Computed values

crystal; space group; theory; remark; result
Y2Pd3Pt3Si; P1; r²SCAN; doubtful: the cell and its end members may not have kept one structure; energy of mixing from Y2Pt6Si and Y2Pd6Si in the R-3m structure -19.66 meV/atom
CuNb2Se6; C2/m; HSE06+D3(BJ); -; calculated band gap 0.00 eV